r²SCAN run on Ag (silver) (Fm-3m), C interstitial neighboring an Ag vacancy (C(i)–V(Ag)) (remark: not checked against measurements) finished: formation energy relative to the most stable C site = 0.82 eV